First-principles data

Crystal	Space group	System	Theory	Calculated smallest direct gap [eV]
Mg2CdO3	Immm	(010) surface, 6.7 Å film	HSE06@PBE	3.354